Within HSE06 hybrid DFT, Ge on the Y site in bixbyite yttrium oxide (charge 0, spin 1/2, on the Y site with 6 O at a mean 2.28 Å, about C3 symmetry, nucleus: Y with 6 O at 2.27 to 2.32 Å, 5.45 Å from the atom with the most spin, mean of 3 alike) (remark: this charge is never the stable one; the isotropic part lacks core polarization) is found to have a smallest-magnitude principal component of A(⁸⁹Y) of -0.79 MHz, an yttrium-89 principal hyperfine coupling of intermediate magnitude of -0.80 MHz and a largest-magnitude principal component of A(⁸⁹Y) of -0.92 MHz.